| Compound | Space group | System | Method | Result |
|---|---|---|---|---|
| Zn6In5GaAs6Te6 | Pm | (100) surface | r2SCAN+rVV10 | surface energy γ 0.42 J m-2 |
| SrMgBe4As4 (strontium magnesium beryllium arsenide) | P-3m1 | - | r2SCAN | calculated VBM–CBM gap 0.73 eV |
| intermetallic CaRh3Zn2 | P6/mmm | (10-11) surface | PBEsol | work function φ 4.35 eV |
| intermetallic VRh4Zn3 | Im-3m | - | r2SCAN | D_calc 10.26 g/cm³; cohesive energy of the solid 4.34 eV atom⁻¹; density of states at the Fermi level 0.38 per eV per atom |
| L12 Ni3Cu | - | - | r2SCAN | D_calc 9.30 g/cm³; energy above the convex hull of competing phases 54 meV/atom; cohesive energy of the solid 4.41 eV atom⁻¹; density of states at the Fermi level 0.83 per eV per atom |
| Y4GaTe3 (yttrium gallium telluride) | Cmcm | - | r2SCAN | shear elastic modulus 37 GPa; Young's modulus E 93 GPa |
| Na4Nb2SbAsO12 | C2 | - | r2SCAN | net magnetization 0.00 Bohr magnetons per atom |
| intermetallic Pd4CuAg | P-3m1 | (01-13) surface | r2SCAN | work function φ 4.90 eV |